DFT (PBEsol) run on NbFeIrNi (Pmmm), spins parallel finished: mean atomic volume = 13.0 Å³ per atom
vdW-DF-cx run on Ni4VHf (Pmmn) finished: calculated band gap = 0.00 eV
PET-OMat-S (machine-learned potential) run on Ti5Fe (Cmmm) (remark: without LO-TO splitting) finished: highest-frequency Γ mode without LO–TO splitting = 265 cm⁻¹
DFT (PBEsol) run on Zn3STe2 (Imm2) finished: compression modulus = 58 GPa
PET-OMat-S (machine-learned potential) run on AgPt2Mg4 (R-3m), -1.6% equibiaxial strain in (0001) finished: E_strain = 4.585 meV/atom, ⟨σ∥⟩ (tension positive) = -2.495 GPa
SCAN run on Zr7HfN8O4 (Imm2) (remark: doubtful: it includes the strain energy of another functional's geometry) finished: ΔHf = -2.44 eV atom⁻¹
DFT (PBEsol) run on Ni3IrSi2 (P-6m2) finished: ΔHf = -0.51 eV atom⁻¹
DFT (PBEsol) run on Rh3MnCa2 (R-3m) finished: ΔHf = -0.31 eV atom⁻¹
WC run on NbScLu2O7 (Cmcm) finished: calculated smallest direct gap = 2.847 eV
vdW-DF-C09 run on NiCo4RhRu2 (P4/mmm) (remark: doubtful: it includes the strain energy of another functional's geometry) finished: ΔHf = 0.12 eV atom⁻¹
PET-MAD-S 1.6 (machine-learned potential) run on GaInPSb (P-4m2) finished: compression modulus = 56 GPa
r2SCAN meta-GGA run on CuAgO2 (P21/c) (remark: doubtful) finished: ΔHf = -0.51 eV atom⁻¹